Simulation summary

K4Ag2AsBi (Amm2), +3% biaxial strain in the (001) plane, other dimensions held
functional: DFT (PBEsol)
elastic strain energy: 6.556 meV atom⁻¹
mean in-plane stress σ_∥ (positive = tensile): 1.034 GPa

HfTaSi (P3₂12)
functional: DFT (PBE)
mean atomic volume: 18 Å^3/atom

GeSi7C8 (P3m1), -0.75% uniaxial strain along [0001]
functional: GFN1-xTB (tight binding)
directional harmonic mean hole mass ⟨1/m_h*⟩⁻¹: 1.107 m₀
elastic strain energy: 0.852 meV atom⁻¹
uniaxial stress σ (positive in tension): -3.205 GPa

Zr₂SnBaO₆ (P4/mmm), 4 GPa
functional: LAK
computed E_g: 3.7 eV

Al₃AsBi₂ (P3m1), with the lattice vectors of Al₃AsSb₂
functional: DFT (LDA)
wavenumber of the lowest-lying optical phonon at the Brillouin zone centre (negative if imaginary): 30.30 cm^-1

Ru₂CaSrO₆ (Imm2)
functional: WC
DOS near E_F (about ±0.2 eV): 0.519 states/eV per atom
spin polarization around the Fermi energy: -28.81 %
maximum site-projected spin moment: 1.215 μB

ordered Ta₀.₅Nb₀.₅Sb (Imm2)
functional: DFT (PBEsol)
lattice parameter along the a axis: 3.680 Å
lattice constant b: 3.705 Å
cell parameter along the c axis: 12.09 Å
mass density: 10.43 g/cm^3
mean NN distance: 2.768 Å
minimum distance from Nb to its nearest neighbors: 2.764 Å

TaNb3P4 (C2), +1.5% biaxial strain in the (010) plane
functional: DFT (PBEsol)
lattice parameter along the a axis: 4.762 Å
lattice constant b: 11.12 Å
cell parameter along the c axis: 4.762 Å
mass density: 7.684 g/cm^3
mean NN distance: 2.522 Å
minimum distance from Nb to its nearest neighbors: 2.521 Å